- rutile stannic oxide, Zn_Sn, under the most favourable growth conditions for the dopant, Δμ_Zn = -2.18 eV and Δμ_Sn = -3.41 eV relative to the elemental phases: r2SCAN with HSE06 band edges (remark: the defect may not keep this charge in a larger cell; not checked against measurements) defect formation energy at the valence band maximum (q = +2) 4.12 eV
- alpha-germanium monoselenide, F_i, best-case growth conditions for incorporation, μ_F = -3.34 eV with the elemental standard state as zero: r2SCAN+rVV10 with HSE06 band edges (remark: a lower state may be missing; not checked against measurements) defect formation energy at the valence band maximum (q = +1) 0.24 eV, defect formation energy at the valence band maximum (q = -1) 1.96 eV, midgap formation energy 0.92 eV
- indium gallium zinc oxide (ZnInGaO4) (R3m), Pt_In, under the most favourable growth conditions for the dopant, Δμ_Pt = 0 eV and Δμ_In = -2.76 eV relative to the elemental phases: r2SCAN with HSE06 band edges + a polaron self-interaction correction (remark: not checked against measurements) defect formation energy at the valence band maximum (q = 0) 0.96 eV
- PbZrO3 (Pbam), Mg on Pb's site, on the 4g site with 4 O neighbours at a mean 2.50 Å, in the growth that favours it most, with chemical potentials relative to the elements of -4.85 eV for Mg and -1.39 eV for Pb: r2SCAN with HSE06 band edges (remark: not checked against measurements) defect formation energy at the valence band maximum (q = 0) 1.34 eV, defect formation energy at the valence band maximum (q = -1) 5.22 eV, defect formation energy at the valence band maximum (q = -2) 8.43 eV, midgap formation energy 1.34 eV